Calculated properties

PBE0-D3(BJ)//ωB97X-D3(BJ) gives the gas-phase protolysis Si(CH3)3(N(CH3)2) + HI → SiI(CH3)2(N(CH3)2) + CH4 an enthalpy of reaction at 298 K of -112.5 kJ/mol.
PBE0-D3(BJ) predicts that the gas-phase reaction CH3C(O)CHCCH2 → CH2CCHCO + CH3 (remark: not checked against measurements) has a reaction enthalpy at 298 K of 354.8 kJ/mol and a reaction entropy at 298 K and 1 bar of 165 J/(mol K).
PBE0-D3(BJ)//ωB97X-D3(BJ) predicts that the gas-phase protolysis Rh(C2H4)2Cp + CH3OH → Rh(C2H4)2(CH3O) + CpH (remark: the same calculation in ωB97M-V missed its lab check on transition metals' reaction enthalpies) has an enthalpy of reaction at 298 K of 166.9 kJ/mol.
ωB97M-V//PBE0-D3(BJ) gives the gas-phase reaction Zn(C2H5)(acac) → Zn(C2H5) + acac (acac: acetylacetonate) (remark: not checked against measurements) a reaction enthalpy at 298 K of 403.4 kJ/mol.
RPBE//PBE0-D3(BJ) predicts that the gas-phase reaction Co(iPr-amd)2 → Co(iPr-amd)(CH3) + CH3CH(CH3)NC(CH3)NCHCH3 (iPr-amd: N,N'-diisopropylacetamidinate) (remark: not checked against measurements) has a reaction enthalpy at 298 K of 157.2 kJ/mol.
CCSD(T)//PBE0-D3(BJ) predicts that the gas-phase reaction PBr3 + H2O → PBr2(OH) + HBr (remark: not checked against measurements) has a reaction enthalpy at 298 K of -15.0 kJ/mol.
PBE0-D3(BJ) gives the gas-phase reaction W(NEtMe)6 → W(NHMe)(NEtMe)5 + C2H4 (remark: not checked against measurements) a reaction enthalpy at 298 K of 75.8 kJ/mol and a reaction entropy at 298 K and 1 bar of 185 J/(mol K).
r²SCAN-D4//PBE0-D3(BJ) predicts that the gas-phase reaction PH2(NEtMe) → PH2(NHMe) + C2H4 (remark: not checked against measurements) has a reaction enthalpy at 298 K of 82.4 kJ/mol.
ωB97M-V//PBE0-D3(BJ) predicts that the gas-phase reaction SiH2Cl2 + HF → SiHFCl2 + H2 has a reaction enthalpy at 298 K of -131.0 kJ/mol, a reaction free energy at 298 K and 1 bar of -125 kJ/mol, a reaction free energy at 500 K and 1 bar of -122 kJ/mol and a reaction free energy at 700 K and 1 bar of -120 kJ/mol.
RPBE//PBE0-D3(BJ) predicts that the gas-phase reaction Hdmpd → dmpd + H (Hdmpd: 2,4-dimethyl-1,3-pentadiene, dmpd: 2,4-dimethylpentadienyl) (remark: not checked against measurements) has a reaction enthalpy at 298 K of 319.0 kJ/mol.
PBE0-D3(BJ) predicts that the gas-phase reaction Al(acac)I2 → Al(CH3C(O)CHC(CH2)O)I + HI (acac: acetylacetonate) (remark: not checked against measurements) has a reaction enthalpy at 298 K of 286.5 kJ/mol and a reaction entropy at 298 K and 1 bar of 144 J/(mol K).
ωB97M-V//PBE0-D3(BJ) predicts that the gas-phase reaction GaI3 + NH3 → GaI2(NH2) + HI (remark: not checked against measurements) has a reaction enthalpy at 298 K of 75.4 kJ/mol, a reaction free energy at 298 K and 1 bar of 71 kJ/mol, a reaction free energy at 500 K and 1 bar of 66 kJ/mol and a reaction free energy at 700 K and 1 bar of 61 kJ/mol.
PW6B95-D3(BJ)//ωB97X-D3(BJ) gives gas-phase abstraction from Al(CH3)2Cl by OH to form Al(CH2)(CH3)Cl and H2O an enthalpy of reaction at 298 K of -74.1 kJ/mol.
PBE0-D3(BJ) predicts that the gas-phase reaction PH2(CF3) → PH + CHF3 (remark: not checked against measurements) has a reaction enthalpy at 298 K of 178.7 kJ/mol and a reaction entropy at 298 K and 1 bar of 144 J/(mol K).
ωB97M-V//ωB97X-D3(BJ) gives the gas-phase abstraction Ir(MeCp)(cod) + CH3 → Ir(cyclo[C(CH2)CHCHCHCH])(cod) + CH4 (cod: 1,5-cyclooctadiene) (remark: this method missed its lab check on transition metals' reaction enthalpies) an enthalpy of reaction at 298 K of -52.0 kJ/mol, a molar Gibbs energy change on reaction at 100 °C and a pressure of 1 bar of -48.6 kJ/mol, a molar Gibbs energy change on reaction at 200 °C and a pressure of 1 bar of -47.6 kJ/mol, a molar Gibbs energy change on reaction at 300 °C and a pressure of 1 bar of -46.5 kJ/mol and a molar Gibbs energy change on reaction at 400 °C and a pressure of 1 bar of -45.3 kJ/mol.
rev-vdW-DF2//PBE0-D3(BJ) predicts that the gas-phase reaction Al(C2H5)2Br → AlH(C2H5)Br + C2H4 (remark: the same calculation in ωB97M-V missed its lab check) has a reaction enthalpy at 298 K of 117.4 kJ/mol.